Simulation summary

compound; system; method; remark; result
CCCC adsorbed on Al/Rh-terminated RhAl(110); -; RPBE//rev-vdW-DF2; the same calculation in rev-vdW-DF2 missed its lab check; formation energy (against CH4(g) and H2(g)) 9.16 eV
O at an interstitial site in amorphous In-Ga-Zn oxide (In:Ga:Zn = 1:1:2 at. ratio); at a site where it rests at charge 0 as a peroxide ion, with O bonded to Ga at 1.93 Å, In at 2.19 Å, and O bonded to In at 2.07 Å, Zn at 2.20 Å, Fermi level at the conduction band minimum, against ½O2; HSE; "a learned potential made the glass; not checked against measurements, and a related check on crystals missed; a single hole may be bound too weakly; one site in one model"; formation energy (charge -1) 0.46 eV
O interstitial defect in amorphous InGaZnO₄; at a site where it rests at charge 0 as a peroxide ion, with O bonded to In at 2.15 Å, Ga at 2.20 Å, In at 2.30 Å, and O bonded to Ga at 1.95 Å, Zn at 2.13 Å, Fermi level at the conduction band minimum, against ½O2; HSE06 (relaxed in HSE06); "a learned potential made the glass; not checked against measurements, and a related check on crystals missed; one site in one model"; formation energy (charge 0) 0.89 eV
CH₃NC(CH₃)N adsorbed on the (010) surface of ScSi with mixed Sc/Si termination (lattice parameters c < a < b); -; optB88-vdW//rev-vdW-DF2; "the same calculation in rev-vdW-DF2 missed its lab check; the program warned about an electronic state"; formation energy (against CH4(g), NH3(g) and H2(g)) 1.40 eV
AlH(CH₃) on Al/Ir-terminated IrAl(110); -; r2SCAN+rVV10//rev-vdW-DF2; "the same calculation in rev-vdW-DF2 missed its lab check; a bond is so stretched that an adsorbate may be little more than its pieces"; formation energy (against Al(s) and CH4(g)) -2.11 eV
Ti(N(CH3)2)Cp(NH) adsorbed on N/Ti-terminated TiN(100); -; r2SCAN+rVV10//rev-vdW-DF2; the same calculation in rev-vdW-DF2 missed its lab check; formation energy (against Ti(s), CH4(g), NH3(g) and H2(g)) 4.03 eV
N dopant at the O site of amorphous In-Zn-O with cation ratio In:Zn = 1:2; fourfold oxygen site, Zn–O bonds of 1.88, 1.92, 1.94 and 2.12 Å before substitution, ε_F at the CBM, ½N₂ and ½O₂ as references; r²SCAN; "a learned potential made the glass; not checked against measurements, and a related check on crystals missed; one site in one model"; formation energy (charge +1) 4.98 eV
CCN on Ni/Si-terminated NiSi(111); -; rev-vdW-DF2; this method missed its lab check; formation energy (against CH4(g), NH3(g) and H2(g)) 3.42 eV
CNC(CH₃)NC on Co/Si-terminated CoSi(100); -; RPBE//rev-vdW-DF2; the same calculation in rev-vdW-DF2 missed its lab check; formation energy (against CH4(g), NH3(g) and H2(g)) 7.56 eV
the Ru adatom on hcp Ru(0001); ideal cut; r²SCAN; "not checked against measurements; uses lower magnetic states in which it wasn't relaxed"; formation energy (against the bulk) 1.32 eV
Ta((CH3)3CN)(HN(CH3)2)(N(CH3)2)(NH2) adsorbed on N-terminated ε-TaN(10-11); -; r2SCAN+rVV10//rev-vdW-DF2; the same calculation in rev-vdW-DF2 missed its lab check; formation energy (against Ta(s), CH4(g), NH3(g) and H2(g)) 1.36 eV
HCO(ads) on F-precovered Mo(110) with an F areal density of 7.1 × 10^14 cm⁻²; supercell area of 1.12 nm²; r2SCAN+rVV10//rev-vdW-DF2; "the same calculation in rev-vdW-DF2 missed its lab check on clean surfaces; the layer rearranges into a higher form than its reference, and a lower one may exist"; "formation energy (against CH4(g), H2O(g) and H2(g)) 0.60 eV; change in adsorption energy from the clean surface (positive if weaker) 0.35 eV"